Computed values

r2SCAN ΔSCF on r2SCAN+rVV10 geometries predicts that a C atom (in C3H9GeO3; bonded to 3 H and O; one of 3 alike) of reacted Ge(OMe)4 (split into C3H9GeO3 (on Cu) and CH3O (on Cu)) on bare Cu(111) slab (θ = 1.14 nm⁻²) (remark: not checked against measurements; other products may be lower) has an initial-state part of the C 1s shift (relative to C bonded to 3 H and O in gaseous Ge(OMe)4, after adding the adsorbate-free surface's work function) of 0.83 eV. rev-vdW-DF2 gives the reaction Ir(acac)3* + H* → Ir(acac)2* + Hacac* on Ir(111) (Hacac: acetylacetone (enol), acac: acetylacetonate) (remark: this method puts whole depositions too far uphill) a reaction energy E_rxn, non-interacting separate adsorbates of -0.90 eV. r2SCAN+rVV10 gives XeF₂ on an otherwise clean W(110) surface (coverage 0.88 per nm², reacted: split into Xe (on W) and 2 × F (on W), 2 Xe-F bonds opened) a non-local van der Waals contribution to the adsorption energy of -0.34 eV. rev-vdW-DF2 gives breakdown of CCHCHCC already adsorbed on Al/Sc-terminated Al₃Sc(111) into CHCHC* and C2* (remark: not checked against measurements; the surface itself rearranges) a reaction energy E_rxn, non-interacting separate adsorbates of -0.11 eV. r2SCAN gives an O atom (bonded to 3 In; 3.67 Å from the defect) at interstitial H (charge -1; as H on metal; nearest metals Zn at 1.7 Å, Zn at 1.8 Å, Zn at 1.9 Å, In at 3.3 Å and In at 3.3 Å) in amorphous InGaZnO_x (In/Ga/Zn molar ratio 5/1/3) (remark: such values missed their lab check; a learned potential made the glass; usually not the lowest form at this charge) a ¹⁷O C_Q of 6.15 MHz and a quadrupolar asymmetry of 0.23. RPBE//r2SCAN+rVV10 predicts that the etch reaction ZnCl2(s) + 2 C2H6(g) → Zn(C2H5)2(g) + 2 HCl(g) of bulk ZnCl₂ crystal (Pna21) (remark: only r2SCAN+rVV10 has a lab check's verdict) has an overall ΔE per removed atom of 3.62 eV. harmonic transition-state theory on rev-vdW-DF2 gives NH₃* → NH₂* + H* on Ru(0001) precovered with 2.0 CH₂CHCHCH₂/nm² (1.02 nm² surface supercell) (remark: this method missed its lab check on clean surfaces' barriers; any barrier to entering the layer is left out) a decadic logarithm of the reactive sticking coefficient at 300 °C in the absence of blocking by the layer of -3.9. r2SCAN+rVV10 gives a gain peak (mostly the antisymmetric C-H stretch of CH3 bonded to Si) in the infrared difference spectrum (after less before, reacting groups only, field normal to the surface, 20 cm-1 line width) of the step Si-H* + SiMe3(NMe2) → Si-SiMe3* + HNMe2 on (110) face of silicon with one hydrogen atom chemisorbed on each outermost atom (1.3 nm² supercell) (remark: not checked against measurements; this method's intensities are noisy on Si and Ge, and weak ones by twofold or more; the product may have lower forms) an increase in infrared intensity per cell (equivalent single line of the same height) of 26 km/mol. HSE06 ΔSCF on r2SCAN geometries gives a Zn atom (neighbours O at 1.89, 1.95 and 2.04 Å; H at 1.74 Å; nearest metal Ga at 3.02 Å; 1.74 Å from the defect) at an O vacancy holding one H (charge -1; as H on metal; the missing O was bonded to 1 In and 2 Zn; nearest metals Zn at 1.9 Å, In at 2.2 Å, Zn at 2.4 Å, Ga at 3.0 Å and Zn at 3.5 Å) in am-InGaZnO₄ (remark: not checked against measurements; a learned potential made the glass; metals trap two of the electrons, and in HSE06 such forms are almost never as stable as charge +1; without the cell's charged background, about 0.2 eV higher per unit of positive charge) a Zn 2p chemical shift in binding energy, referenced to the average of all Zn sites in the defect-free film of 0.22 eV. rev-vdW-DF2//r2SCAN+rVV10 gives Hf(NMe2)4 adsorbed on β-Si3N4(0001) with 6.0 OH and 6.0 NH per nm² (coverage 0.67 per nm², reacted: HfC8H25N4 (with H from the surface, on O)) (remark: not checked against measurements; the surface is metastable, as it has a lower form; other products may be lower) an energy of reactive adsorption from the gas phase, negative for exothermic adsorption of -1.78 eV. r2SCAN+rVV10 predicts that the reaction O-H* + MoCl5 → O-MoCl4* + HCl at a full inhibitor layer of trichloro(propyl)silane (bound by Si(nPr)Cl3 + H* → SiC3H7Cl2* + HCl; 2.7 per nm²) on amorphous Al2O3 with 7.2 OH per nm² (1.11 nm² cell) (remark: not checked against measurements; one patch of a glass that a learned potential made; the slab has a lower form) has a transition-state level, with the zero of energy at the separated reactants of 0.57 eV, a barrier height measured from the adsorbed state of 1.40 eV, an ETS(inhibited) − ETS(uninhibited), each at its best site of 1.88 eV, an energy of the adsorbed products relative to the separated reactants of 0.00 eV and an E(separated products) − E(separated reactants) of -0.26 eV. LAK + Boltzmann transport with a constant mean free path gives LaNiSn2 (Cmcm) (r2SCAN structure, axes a < c < b) (remark: the same calculation in r2SCAN missed its lab check) an ordinary RH at 295 K (H ∥ a, low-field limit, negative if electron-like) of 7.01 ×10⁻¹⁰ m³/C, a low-field Hall coefficient R0 for H ∥ b at T = 295 K of 2.15 ×10⁻¹⁰ m³/C, a low-field ordinary Hall coefficient RH at 295 K for B ∥ c of 0.213 ×10⁻¹⁰ m³/C and a directionally averaged low-field Hall coefficient R0 at T = 295 K of 3.12 ×10⁻¹⁰ m³/C. DD-r2SCAN gives the Te(O) defect in monoclinic O₂Zr (ground-state configuration in each charge state) (remark: not checked against measurements) a lowest diagonal component of the elastic dipole tensor in its principal axes, for charge state +2 and a Fermi level at the valence band edge (positive if it swells the crystal) of 19.6 eV, a middle eigenvalue of the elastic dipole tensor, charge state +2, EF at the valence band maximum (positive for lattice expansion) of 22.3 eV and a P_max(q = +2, EF = E_VBM), largest eigenvalue of the elastic dipole tensor (positive = expansion) of 28.6 eV. B2GP-PLYP-D3(BJ)//ωB97X-D3(BJ) predicts that gas-phase negative ion formation via e⁻ + IrBr(CO)₂ → Ir(CO)₂⁻ + Br (remark: not checked against measurements) has a thermodynamic energy threshold E_thr at 0 K of 1.12 eV. harmonic transition-state theory on optB88-vdW//rev-vdW-DF2 gives the elementary step SiBr₂Cl₂* → SiBrCl₂* + Br* on Si-terminated MoSi₂(101̄1) (hexagonal phase) (remark: the same calculation in rev-vdW-DF2 missed its lab check on barriers; the surface itself rearranges) a log10 of the forward rate constant in s⁻¹ at 200 °C of 6.3, a log10 of the forward rate constant in s⁻¹ at 300 °C of 7.4, a log10 of the forward rate constant in s⁻¹ at 400 °C of 8.2, a common logarithm of the rate constant of the back reaction in s⁻¹ per site, at 300 °C and unit coverages of -0.6 and a log10 of the reactive sticking probability at 300 °C of -4.5. r2SCAN ΔSCF on r2SCAN+rVV10 geometries predicts that a C atom (in C6H18N3Sn; bonded to 3 H and N; C-N 1.47 Å) of the adsorbed product of the step O-H* + Sn(NMe2)4 → O-Sn(NMe2)3* + HNMe2 on hydroxylated monoclinic HfO2(001), with 7.6 bridging OH per nm² (coverage 0.95 per nm²) (remark: not checked against measurements; the product may have lower forms) has a C 1s core-level shift relative to C bonded to 3 H and N in gas-phase Sn(NMe2)4 of -0.45 eV, an initial-state C 1s binding-energy shift vs. C bound to 3 H and N in gas-phase TDMASn of 0.74 eV and a final-state (screening) part of the C 1s shift (relative to C bonded to 3 H and N in gaseous Sn(NMe2)4) of -1.19 eV. r2SCAN+rVV10 predicts that one Mn atom on free-standing monolayer 1H-MoSe2 with a vacancy of one Mo and all its six Se neighbours (at its deepest site) (remark: a lower state that displaces an atom of the sheet isn't counted) has an absolute out-of-plane displacement from the sheet mid-plane of 0.00 angstrom, a Mn Bader charge of 0.53 e, a m_Hirshfeld(Mn) of 4.51 μ_B, a net spin moment of 1 μ_B and a d_min(Mn–Mo) of 3.06 angstrom. rev-vdW-DF2 gives the reaction CH3F* → CH3* + F* on Mo(111) (remark: not checked against measurements) a reaction energy E_rxn, non-interacting separate adsorbates of -2.17 eV. r2SCAN predicts that the Be(Si) defect in α-quartz O₂Si (P3₂21) (N↑ − N↓ equivalent to 1 μB at q = -1 and 0 μB at q = -2) (remark: such energies were too low in their lab check) has a vertical PL energy, conduction band electron captured by the defect at q = -1 of 3.12 eV, a vertical electron photoionization energy of the defect in charge state -2 of 4.57 eV, an Eem^vert (h⁺ capture, initial q = -2) of 2.04 eV and a vertical hole photoionization energy of the defect in charge state -1 of 3.49 eV. LDA predicts that polar orthorhombic (Pca21) ZrO2 with Gd on 3.12% of the cation sites, Sc on 3.12% of the cation sites and compensating vacancies on 1.56% of the O sites (stress-free, one quasi-random Zr30GdScO63 cell) has a mean static dielectric constant at fixed strain of 24.6, a static dielectric tensor component ε11 at fixed strain, with 1 along the long axis a of 21.0, a b-axis static k value at fixed strain of 26.2 and an εcc(0) at fixed strain, c being the polar axis of 26.6. r2SCAN-D4//ωB97X-D3(BJ) gives the dipolar dissociation (DD) channel e⁻ + B(NH₂)₃ → [NH₂]⁻ + [B(NH₂)₂]⁺ + e⁻ (gas phase) (remark: not checked against measurements) a thermodynamic energy threshold E_thr at 0 K of 10.43 eV. dielectric-dependent r2SCAN hybrid on r2SCAN geometries predicts that the perfect screw dislocation in GaP (F-43m) (Burgers vector 1/2⟨110⟩, line along ⟨110⟩, core structure: shuffle set, in the middle of a six-membered ring, dipole array with cores 19 Å apart) (remark: the same calculation in r2SCAN missed its lab check; the lowest core is split in two, so its energy depends on the cell) has an E_core − E_core(lowest structure in r2SCAN) of 0.064 eV/Å. LDA gives polar orthorhombic (Pca21) ZrO₂ with Sc on 6.25% of the cation sites and compensating vacancies on 1.56% of the O sites (Zr₃₀Sc₂O₆₃ SQS supercell, one configuration, matched to the polar phase's (111) plane at -2% biaxial strain, own lowest-energy orientation) (remark: not checked against measurements) a short lattice constant of the pseudocubic cell of 4.983 angstrom, an intermediate pseudocubic lattice parameter of 5.013 angstrom and a longest pseudocubic lattice parameter of 5.156 angstrom. r2SCAN predicts that an In atom (bonded to 5 O; 2.71 Å from the defect) at interstitial H (charge +1; as a hydroxyl; nearest metals In at 2.5 Å, In at 2.7 Å, In at 2.7 Å, In at 2.9 Å and Ga at 2.9 Å) in amorphous InGaZnO_x (In/Ga/Zn molar ratio 3/2/1) (remark: such values missed their lab check, which had only other elements; a learned potential made the glass) has a ¹¹⁵In NQCC (C_Q) of 200 MHz and a quadrupolar asymmetry of 0.07. r2SCAN+rVV10 gives the reaction H2(g) + Cl* → H* + HCl(g) (exchange with a surface group; the molecule's H atom bonds to the surface group's Cl atom, and the rest of the molecule stays on the surface) at a surface Ga atom at the trench's edge on otherwise clean GaAs(001)-β2(2×4) (a neighbouring As bears H, 2.55 nm² cell) (remark: not checked against measurements) an energy of adsorption before reaction, with negative values for bound states of -0.11 eV, an E(separated products) − E(separated reactants) of 1.13 eV, an energy change from separated reactants to products still adsorbed on the surface of 0.56 eV and a product desorption energy of 0.56 eV. B2GP-PLYP-D3(BJ)//ωB97X-D3(BJ) gives the gas-phase dissociative ionization e⁻ + Mg(NH2)2 → Mg(NH2) + NH2⁺ + 2 e⁻ (remark: not checked against measurements) a thermodynamic energy threshold E_thr at 0 K of 14.63 eV. ωB97X-D3(BJ) gives gaseous BHBr (name: bromohydridoboron) a net atomic charge of boron in the Hirshfeld scheme of 0.06 e, a net atomic charge of hydrogen in the Hirshfeld scheme of -0.04 e, a net atomic charge of bromine in the Hirshfeld scheme of -0.02 e, a Hirshfeld spin population on the B atom of 0.78, a Hirshfeld spin population on the H atom of 0.07 and a Hirshfeld spin population on the Br atom of 0.15. r2SCAN+rVV10 gives the band of the torsion of NH3 bonded to Al (mixed with the motion of the slab's own bonds; one mode per cell) on (3 NH₂ + NH₃)/AlN(0001) with one adsorbate atop every surface Al (1.0 nm² supercell) (remark: not checked against measurements; the slab has an unscreened polarization field) an integrated IR absorption intensity per cell, polarised along the surface normal of 4.1 km/mol. ωB97M-V//ωB97X-D3(BJ) predicts that the gas-phase reaction Al(CH3CH(CH3)O)(CH3)2 + SiH(NH2)3 → AlH(CH3)2 + Si(NH2)3(OCH(CH3)2) (second reactant: a molecular model of a hydride on nitride; surface modeled: silicon nitride) (remark: not checked against measurements; the saddle lies below the separated products) has an activation enthalpy at 298 K relative to the separated reactants on the singlet surface of -11.3 kJ mol⁻¹. r2SCAN gives O interstitial at the coincidence-site interface between Si-terminated CoSi₂(111) and N-terminated WC-type TaN(0001) (area per solute 0.86 nm², supercell with 7:12 surface cells, rotation angle 10.9°, in-plane strains in TaN of -2.2% and -2.2%) (remark: not checked against measurements; an idealized interface, with no sites tried inside the TaN; a lower structure may exist; the clean interface may be only metastable; the fracture surfaces are metastable; a lower, rearranged form isn't counted; the conductor would break within itself first) a free-surface segregation energy (interstitial, bulk CoSi₂ reference, solute on the CoSi₂ fracture face, negative = binding) of -1.57 eV. r2SCAN predicts that diffusion of Ni along the fcc Al Σ5 (310)[001] symmetric tilt GB (remark: this method missed its lab check) has a ΔE for moving the solute from its most stable bulk Al site to the segregation site (negative = downhill) of -0.92 eV. r2SCAN+rVV10 gives wurtzite ZnO with Sr on 4.17% of the cation sites (stress-free, one quasi-random Zn46Sr2O48 cell) an average Bader charge per Zn atom of 1.28 e, an average Bader charge per Sr atom of 1.55 e and an average Bader charge per O atom of -1.29 e.